First-principles data

| crystal | case | method | remark | result |
|---|---|---|---|---|
| hybrid organosilica glass (SiCOH) with CH2 substituted for one in four bridging oxygens (simulation cell Si32C16O48H32) | reaction Si-O + HBr → Si-Br + H-O of one molecule with one Si-O bond, at one Si–O–Si linkage of 135°, 1.64 Å breaking bond selected for a low-energy saddle point, target Si bonded to 3 O and 1 C, leaving O to 2 Si | r²SCAN on r²SCAN+rVV10 geometries | barely checked against measurements; the glass is a bond-switching model; probably about 0.2 eV too low, to judge by coupled cluster on molecules | transition-state energy (relative to the free gas and the empty glass) 1.24 eV; activation barrier (from the molecule's lowest state beside the bond) 1.07 eV |
| amorphous Si3N4 with 4.3×10¹⁴ cm⁻² NH2 and 4.3×10¹⁴ cm⁻² NH | reaction N-H* + Hf(OtBu)4 → N-Hf(OtBu)3* + tBuOH (Hf(OtBu)4 = tetrakis(tert-butoxo)hafnium) at a full inhibitor layer of butanal (bound by butanal → C4H8O*; 0.9 per nm²), 1.16 nm² periodic slab model | r²SCAN+rVV10 | not checked against measurements; an unconfirmed saddle; its edge-sharing tetrahedra may be unusually reactive; one patch of a glass that a learned potential made; the slab has a lower form | transition-state energy (relative to the separated reactants) -0.78 eV; shift of the transition-state energy by the inhibitor (inhibited less uninhibited surface, each at its best site) 0.20 eV |
| a-SiO2 (4.1 OH/nm²) | reaction O-H* + Ru(EtCp)2 → O-Ru(EtCp)* + EtCpH (Ru(EtCp)2 = bis(ethylcyclopentadienyl)ruthenium) at a full inhibitor layer of benzotriazole (bound by benzotriazole + OH* → C6H4N3* + H2O; 2.1 per nm²), less one molecule per cell,, 1.45 nm² periodic slab model | r²SCAN+rVV10 | not checked against measurements; one patch of a glass that a learned potential made; the reference layer relaxed to a lower form; the slab has a lower form | transition-state energy (relative to the separated reactants) 0.89 eV; activation barrier (from the adsorbed state) 1.77 eV; reaction energy (from the separated reactants to the adsorbed products) 0.21 eV; reaction energy (from the separated reactants to the separated products) 1.56 eV |
| a-HfO2 (6.7 OH/nm²) | reaction [C4H9O3P]H* + MoO2Cl2 → [C4H9O3P]MoO2Cl* + HCl at a full inhibitor layer of butylphosphonic acid (bound by BuPO3H2 + OH* → PC4H10O3* + H2O; 3.3 per nm²), 1.19 nm² periodic slab model | ωB97M-V//r²SCAN+rVV10 | not checked against measurements; an unconfirmed saddle; one patch of a glass that a learned potential made | transition-state energy (relative to the separated reactants) -0.09 eV; activation barrier (from the adsorbed state) 0.75 eV |
| pristine TiN(100) | reaction [C2H6N]* + Ru(chd)(CO)3 → [C2H6N]Ru(chd)(CO)2* + CO (Ru(chd)(CO)3 = tricarbonyl(1,3-cyclohexadiene)ruthenium) at a full inhibitor layer of bis(dimethylamino)dimethylsilane (bound by SiMe2(NMe2)2 → SiC4H12N* + C2H6N*; 1.1 per nm²), less one molecule per cell,, 1.78 nm² periodic slab model | r²SCAN+rVV10 | not checked against measurements; from a constrained structure, not a true saddle | transition-state energy (relative to the separated reactants) 1.00 eV; activation barrier (from the adsorbed state) 2.12 eV |
| Ru(0001) (clean surface) | reaction Hf(NEtMe)4 → C12H31HfN4* + H* (by C-H scission; Hf(NEtMe)4 = tetrakis(ethylmethylamido)hafnium) at a full inhibitor layer of pyridine (bound by pyridine → pyridine*; 2.5 per nm²), less one molecule per cell,, 1.57 nm² periodic slab model | optB88-vdW//r²SCAN+rVV10 | not checked against measurements | transition-state energy (relative to the separated reactants) -0.47 eV; activation barrier (from the adsorbed state) 0.96 eV; shift of the transition-state energy by the inhibitor (inhibited less uninhibited surface, each at its best site) 2.15 eV; reaction energy (from the separated reactants to the adsorbed products) -0.93 eV |
| Cu(111) (clean surface) | reaction Ru(EtCp)2 → C14H17Ru* + H* (by C-H scission; Ru(EtCp)2 = bis(ethylcyclopentadienyl)ruthenium) at a full inhibitor layer of butylphosphonic acid (bound by BuPO3H2 → PC4H10O3* + ½ H2; 5.4 per nm²), 1.48 nm² periodic slab model | optB88-vdW//r²SCAN+rVV10 | not checked against measurements; a surface atom is drawn up, over an unknown barrier; from a constrained structure, not a true saddle | transition-state energy (relative to the separated reactants) 2.56 eV; activation barrier (from the adsorbed state) 3.37 eV; shift of the transition-state energy by the inhibitor (inhibited less uninhibited surface, each at its best site) 2.39 eV |
| a-Al2O3 (7.2 OH/nm²) | reaction [CH3O3S]* + MoO2Cl2 → Cl* + [CH3O3S]MoO2Cl at a full inhibitor layer of methanesulfonic acid (bound by MeSO3H + OH* → CH3SO3* + H2O; 3.6 per nm²), less one molecule per cell,, 1.11 nm² periodic slab model | optB88-vdW//r²SCAN+rVV10 | not checked against measurements; one patch of a glass that a learned potential made; the slab has a lower form | transition-state energy (relative to the separated reactants) 0.41 eV; activation barrier (from the adsorbed state) 1.70 eV; reaction energy (from the separated reactants to the adsorbed products) -0.78 eV; reaction energy (from the separated reactants to the separated products) 0.79 eV |
| W(110) (clean surface) | reaction [CH3O3S]* + HfCp(NMe2)3 → NMe2* + [CH3O3S]Hf(C5H5)(NMe2)2* (HfCp(NMe2)3 = (cyclopentadienyl)tris(dimethylamido)hafnium) at a full inhibitor layer of methanesulfonic acid (bound by MeSO3H → CH3SO3* + ½ H2; 6.1 per nm²), 1.48 nm² periodic slab model | r²SCAN+rVV10 | not checked against measurements; from a constrained structure, not a true saddle | transition-state energy (relative to the separated reactants) 8.65 eV; activation barrier (from the adsorbed state) 9.49 eV |
| bare Mo(110) | reaction [C4H9O3P]H* + MoOCl4 → [C4H9O3P]MoOCl3* + HCl at a full inhibitor layer of butylphosphonic acid (bound by BuPO3H2 → PC4H10O3* + ½ H2; 5.9 per nm²), less one molecule per cell,, 1.54 nm² cell | optB88-vdW//r²SCAN+rVV10 | not checked against measurements; from a constrained structure, not a true saddle; its electronic state is in doubt; the reference layer relaxed to a lower form | transition-state energy (relative to the separated reactants) 0.97 eV |
| monoclinic ZrO2(-111), hydroxylated (4.5 bridging OH per nm²) | reaction O-H* + MoCl5 → O-MoCl4* + HCl at a full inhibitor layer of (dimethylamino)trimethylsilane (bound by SiMe3(NMe2) + H* → SiC3H9* + C2H7N; 3.0 per nm²), 1.33 nm² periodic slab model | HSE06-D3(BJ)//r²SCAN+rVV10 | not checked against measurements; from a constrained structure, not a true saddle | transition-state energy (relative to the separated reactants) 1.63 eV; activation barrier (from the adsorbed state) 2.18 eV; shift of the transition-state energy by the inhibitor (inhibited less uninhibited surface, each at its best site) 4.07 eV |